Calculated properties

crystal, space group, case, method, remark, result
BaSrMnO₄, "I4mm, #107", -, PBEsol+U, -, largest spin moment on one atom 3.034 μB
NiRe₂O₈, "P-3, #147", 120° spiral spin structure, DFT-LDA, -, largest spin moment on one atom 1.540 μB; energy relative to the parallel start 0.079 meV per Ni atom
MnIr₂Ge, "Fm-3m, #225", in the ZnIr₂Ge lattice, DFT (PBEsol), -, largest spin moment on one atom 3.595 μB
BaIrSiO6, P312, -, HSEsol, -, largest spin moment on one atom 1.565 μB
SrMnIn₃, "Pm-3m, #221", -, DFT-LDA, -, largest spin moment on one atom 1.958 μB
Eu₅Pb₂P₆, "Pbam, #55", -, PBE+U, -, largest spin moment on one atom 6.720 μB
KNiCl₃, "Pm-3m, #221", in the KHgCl₃ lattice, HSE03, -, largest spin moment on one atom 1.782 μB
LaNd2SnO, P4/mmm, -1% biaxial strain in the (001) plane, HISS, "doubtful: the cells may be in different spin or electronic states, so their differences needn't come from the stated change", largest spin moment on one atom 3.001 μB